Computed values

When the aqueous equilibrium [Sb(H3SiO4)(OH)2] + H4SiO4 ⇌ [Sb(H3SiO4)2(OH)(H2O)] (ligand, in any protonation state: silicate) is calculated with LC-ωPBE-D3(BJ)/SMD//B3LYP-D4 with no outer waters (remark: not checked against measurements, and ωB97M-V/SMD's mean absolute error on binding constants is 9.3 log units), the logarithm of the equilibrium constant (log_10 K) at 25 °C is -0.3.

We ran r²SCAN-D4/SMD//B3LYP-D4 with 12 explicit outer waters on the reaction [Pt(OH)4(H2O)2] + C3H4N2 ⇌ [Pt(C3H4N2)(OH)4(H2O)] + H2O in aqueous solution (ligand, in any protonation state: pyrazole) (remark: not checked against measurements, and ωB97M-V/SMD's mean absolute error on binding constants is 2.5 log units) and found that its logarithm of the equilibrium constant (log_10 K) at 25 °C is 7.8.

When the reaction of aqueous Ge(OH)4 with C6H6O3 to form Ge(C6H5O3)(OH)3(H2O) (ligand, in any protonation state: maltolate) is calculated with ωB97M-V/SMD//B3LYP-D4 with no outer waters (remark: not checked against measurements, and ωB97M-V/SMD's mean absolute error on binding constants is 9.3 log units), the logarithm of the equilibrium constant (log_10 K) at 25 °C is -1.1 and the ΔG° of reaction at 25 °C is 6.4 kJ/mol.

When the reaction [Ge(OH)5]⁻ + C6H5NO2 ⇌ [Ge(C6H4NO2)(OH)4]⁻ + H2O in aqueous solution (ligand, in any protonation state: picolinate) is calculated with r²SCAN-D4/SMD//B3LYP-D4 with 12 explicit outer waters (remark: not checked against measurements, and ωB97M-V/SMD's mean absolute error on binding constants is 2.5 log units), the logarithm of the equilibrium constant (log_10 K) at 25 °C is 5.8.

When complex formation in water (C3H6O3 + [Hf(OH)6]²⁻ → [Hf(C3H4O3)(OH)4]²⁻ + 2 H2O) (ligand, in any protonation state: L-lactate) is calculated with r²SCAN-D4/SMD//B3LYP-D4 with 12 explicit outer waters (remark: not checked against measurements, and ωB97M-V/SMD's mean absolute error on binding constants is 2.5 log units; a structure keeps a stray imaginary mode), the logarithm of the equilibrium constant (log_10 K) at 25 °C is 10.0.

When the aqueous equilibrium [WO4]²⁻ + C6H6O ⇌ [WO3(C6H5O)(OH)]²⁻ (ligand, in any protonation state: phenolate) is calculated with PBE0-D3(BJ)/SMD//B3LYP-D4 with no outer waters (remark: not checked against measurements, and ωB97M-V/SMD's mean absolute error on binding constants is 9.3 log units), the logarithm of the equilibrium constant (log_10 K) at 25 °C is -6.2.

We ran PBE0-D3(BJ)/SMD//B3LYP-D4 with no outer waters on the reaction [TeO(H3SiO4)(OH)4]⁻ + H4SiO4 ⇌ [TeO(H3SiO4)2(OH)3]⁻ + H2O in aqueous solution (ligand, in any protonation state: silicate) (remark: not checked against measurements, and ωB97M-V/SMD's mean absolute error on binding constants is 9.3 log units) and found that its logarithm of the equilibrium constant (log_10 K) at 25 °C is 1.0.

We ran ωB97M-V/SMD//B3LYP-D4 with 12 explicit outer waters plus a DLPNO-CCSD(T) correction found without them on the aqueous equilibrium [Pt(OH)4(H2O)2] + NH3 ⇌ [Pt(NH3)(OH)4(H2O)] + H2O (remark: not checked against measurements, and ωB97M-V/SMD's mean absolute error on binding constants is 2.5 log units) and found that its logarithm of the equilibrium constant (log_10 K) at 25 °C is 13.6.